An In atom (bonded to 3 C, and to N of the surface) of intact adsorbed InMe3 on clean cubic TaN(100) in a distorted geometry (surface coverage 0.65 nm⁻²) was studied in r2SCAN ΔSCF on r2SCAN+rVV10 geometries (remark: its lab check passed, but had no case like this; the thin slab distorts; the surface is metastable, as it has a lower form; the slab is probably too thin, so it may be 0.4 eV off; its calibration, in a metal, may not carry over; at best metastable, as a reacted form is lower), where its In 3d5/2 binding energy (referenced to the Fermi level, calibrated to one measured line) equals 445.18 eV.

Within DFT-r2SCAN, substitutional technetium on the magnesium site (Tc_Mg) in rock-salt MgO (M_tot = 2 μ_B at q = +3, M_tot = 3 μ_B at q = +2) (remark: one charge would lose its carrier to a band; such values missed their lab check) is found to have an effective phonon energy ħΩ in charge state +3, along the +3/+2 configuration coordinate of 72 meV, a reorganisation energy λ for q = +2, starting at the q = +3 equilibrium geometry of 1.02 eV, a S_HR in charge state +2, from the geometry of charge state +3 of 13, an effective phonon energy ħΩ in charge state +2, along the +3/+2 configuration coordinate of 74 meV and an emission bandwidth at 0 K for electron capture by a center of charge +3 of 0.69 eV.